Simulation summary

Ge dangling bond (backed by three Si) with added F near the interface of SiO2 on relaxed Si0.75Ge0.25(001), 0.6 Å into the Si0.75Ge0.25 from interface 2 by DFT-r2SCAN (remark: one site in one model; the site was built around H, so may be tight; a lower structure may be missing; not checked against measurements) => binding energy (positive if bound) relative to interstitial F 7.1 Å into the Si0.75Ge0.25 (Fermi level at the VBM of Si0.75Ge0.25) 1.56 eV, binding energy (positive if bound) relative to interstitial F 7.1 Å into the Si0.75Ge0.25 (Fermi level at mid-gap of Si0.75Ge0.25) 1.89 eV, binding energy (positive if bound) relative to interstitial F 7.1 Å into the Si0.75Ge0.25 (Fermi level at the CBM of Si0.75Ge0.25) 1.50 eV